{"compound": "cadmium monoxide(101̄0) surface", "space_group": "P6₃/mmc", "system": "10.0 Å slab", "method": "HSE", "specific surface energy [J/m2]": 0.78, "experiment": "CdO (Fm-3m): mean surface energy 0.5 J/m² (rough surface enthalpy from heat of dissolution of powder, heat of solution calorimetry)"}
{"compound": "MgLaIrGe2", "space_group": "I-4m2", "system": "(100) surface, 6.2 Å film", "method": "BEEF-vdW", "remark": "doubtful: it includes the strain energy of another functional's geometry", "specific surface energy [J/m2]": 1.29}
{"compound": "Sc₂Ge (scandium germanide)", "space_group": "P4/nmm", "system": "(001) surface plane, 14.8 Å slab", "method": "HSE03", "remark": "doubtful: it includes the strain energy of another functional's geometry", "specific surface energy [J/m2]": 0.99}
{"compound": "BaCaPb", "space_group": "P4/nmm", "system": "(101) surface, 8.9 Å film", "method": "r2SCAN+rVV10", "remark": "doubtful: it includes the strain energy of another functional's geometry", "specific surface energy [J/m2]": 0.90}
{"compound": "CsLiCdO₂ (cesium lithium cadmium oxide)", "space_group": "P1̄", "system": "(010) surface plane, 16.9 Å slab", "method": "SCAN+rVV10", "remark": "doubtful: it includes the strain energy of another functional's geometry", "specific surface energy [J/m2]": 0.70}
{"compound": "intermetallic V₃Mo₂Pd(101) surface", "space_group": "P4/mmm", "system": "8.7 Å slab", "method": "SOGGA", "remark": "doubtful: it includes the strain energy of another functional's geometry", "specific surface energy [J/m2]": 2.96}
{"compound": "Sc4Ga2O", "space_group": "I4/mmm", "system": "(100) surface, 10.4 Å film", "method": "LDA", "remark": "doubtful: it includes the strain energy of another functional's geometry", "specific surface energy [J/m2]": 1.54}
{"compound": "SrBiAs", "space_group": "Cmcm", "system": "(001) surface, 6.5 Å film", "method": "r2SCAN+D3(BJ)+SOC", "remark": "doubtful: it includes the strain energy of another functional's geometry", "specific surface energy [J/m2]": 0.64}
{"compound": "rhenium(VI) oxide(101̄0) surface", "space_group": "P6/mmm", "system": "6.2 Å slab", "method": "r²SCAN", "specific surface energy [J/m2]": 0.97}
{"compound": "Hf2Au3Cu", "space_group": "P4mm", "system": "(110) surface, 7.4 Å film", "method": "PET-MAD-S 1.6 (machine-learned potential)", "specific surface energy [J/m2]": 1.45}
{"compound": "intermetallic Mg₃Sc₃Pd₂Au(101̄0) surface", "space_group": "P6̄2m", "system": "12.4 Å slab", "method": "HSE12", "remark": "doubtful: it includes the strain energy of another functional's geometry", "specific surface energy [J/m2]": 1.24}
{"compound": "intermetallic MgZrPtPd(110) surface", "space_group": "F4̄3m", "system": "6.9 Å slab", "method": "r²SCAN", "specific surface energy [J/m2]": 1.42}
{"compound": "intermetallic SrAu₂Al₂(100) surface", "space_group": "I4/mmm", "system": "8.6 Å slab", "method": "r2SCAN+SOC", "specific surface energy [J/m2]": 1.10}
{"compound": "ordered Mg₀.₅Cd₀.₅Se₀.₅Te₀.₅(010) surface", "space_group": "Cc", "system": "4.4 Å slab", "method": "LDA", "remark": "doubtful: it includes the strain energy of another functional's geometry", "specific surface energy [J/m2]": 0.35}
{"compound": "intermetallic BaMg₂Ag₄Zn(112̄0) surface", "space_group": "R3̄m", "system": "9.2 Å slab", "method": "GGA-PBEsol", "specific surface energy [J/m2]": 0.75}
{"compound": "AuCu", "space_group": "R-3m", "system": "(10-10) surface, 12.2 Å film", "method": "EAM (force field)", "specific surface energy [J/m2]": 1.54}